First-principles data

Interstitial Mo in m-HfO2 (N↑ − N↓ equivalent to 0 μB at q = 0 and 1 μB at q = -1, higher-lying local minimum at q = 0) was studied in r2SCAN meta-GGA (remark: a lower electronic state was found; such values missed their lab check), where its E_rel (q = 0, from the q = -1 geometry) equals 1.01 eV, its S (q = 0, from the q = -1 geometry) equals 34, its 1D effective phonon energy ħΩ, charge 0, 0/-1 CCD equals 24 meV and its 1D effective phonon energy ħΩ, charge -1, 0/-1 CCD equals 20 meV.

Within r2SCAN meta-GGA, vanadium at the Si position in beta-Si3N4 (total magnetic moment 1 μB for q = 0 and 2 μB for q = -1) (remark: such values missed their lab check) is found to have an E_rel (q = 0, from the q = -1 geometry) of 0.72 eV, a S (q = 0, from the q = -1 geometry) of 9.7, a 1D effective phonon energy ħΩ, charge 0, 0/-1 CCD of 64 meV, an E_rel (q = -1, from the q = 0 geometry) of 0.73 eV, a S (q = -1, from the q = 0 geometry) of 10 and a 1D effective phonon energy ħΩ, charge -1, 0/-1 CCD of 63 meV.

Within r2SCAN meta-GGA, Se at the O position in alpha-Al2O3 (net spin 1 μB at charge +3 and 0 μB at charge +2, in a metastable form at charge +3 and +2) (remark: one charge is never the lowest (negative U); such values missed their lab check) is found to have an E_rel (q = +3, from the q = +2 geometry) of 1.72 eV and an E_rel (q = +2, from the q = +3 geometry) of 2.27 eV.

P at the O position in α-quartz SiO2 (N↑ − N↓ equivalent to 1 μB at q = +4 and 0 μB at q = +3, higher-lying local minimum at q = +3) was studied in r2SCAN meta-GGA (remark: it has rearranged away from the named sites; one charge is never the lowest (negative U); a lower electronic state was found; an unsure charge correction; such values missed their lab check), where its E_rel (q = +4, from the q = +3 geometry) equals 1.14 eV, its S (q = +4, from the q = +3 geometry) equals 26, its 1D effective phonon energy ħΩ, charge +4, +4/+3 CCD equals 34 meV, its E_rel (q = +3, from the q = +4 geometry) equals 1.09 eV, its S (q = +3, from the q = +4 geometry) equals 28 and its 1D effective phonon energy ħΩ, charge +3, +4/+3 CCD equals 30 meV.

Within HISS, C at the O position in monoclinic Ga2O3 (on O bonded to 4 Ga at 2.01 Å on average, magnetization 1 μB per cell at charge -1 and 0 μB per cell at charge -2, not the lowest-energy form at charge -1) (remark: such values missed their lab check) is found to have an E_rel (q = -1, from the q = -2 geometry) of 1.16 eV, a S (q = -1, from the q = -2 geometry) of 28, a 1D effective phonon energy ħΩ, charge -1, -1/-2 CCD of 36 meV, an E_rel (q = -2, from the q = -1 geometry) of 1.31 eV, a S (q = -2, from the q = -1 geometry) of 27 and a 1D effective phonon energy ħΩ, charge -2, -1/-2 CCD of 43 meV.

Within r2SCAN meta-GGA, Ge at the N position in 2H-AlN (total magnetic moment 0 μB for q = +5 and 1 μB for q = +4) (remark: one charge is never the lowest (negative U); an unsure charge correction; such values missed their lab check) is found to have an E_rel (q = +5, from the q = +4 geometry) of 1.70 eV and an E_rel (q = +4, from the q = +5 geometry) of 1.45 eV.

Si at the N position in wurtzite GaN in P63mc (total magnetic moment 0 μB for q = +3 and 1 μB for q = +2) was studied in r2SCAN meta-GGA (remark: it has rearranged away from the named sites; one charge is never the lowest (negative U); the same atoms are lower as another defect; such values missed their lab check), where its E_rel (q = +3, from the q = +2 geometry) equals 0.57 eV, its S (q = +3, from the q = +2 geometry) equals 21, its 1D effective phonon energy ħΩ, charge +3, +3/+2 CCD equals 21 meV, its E_rel (q = +2, from the q = +3 geometry) equals 0.60 eV, its S (q = +2, from the q = +3 geometry) equals 22 and its 1D effective phonon energy ħΩ, charge +2, +3/+2 CCD equals 22 meV.

The As–vacancy pair (V_Si–As_Si) in diamond cubic Si in Fd-3m (total magnetic moment 0 μB for q = +1 and 1 μB for q = 0) was studied in DD-r2SCAN (remark: such values missed their lab check), where its E_rel (q = +1, from the q = 0 geometry) equals 0.13 eV, its S (q = +1, from the q = 0 geometry) equals 11, its 1D effective phonon energy ħΩ, charge +1, +1/0 CCD equals 12 meV, its E_rel (q = 0, from the q = +1 geometry) equals 0.14 eV, its S (q = 0, from the q = +1 geometry) equals 10 and its 1D effective phonon energy ħΩ, charge 0, +1/0 CCD equals 14 meV.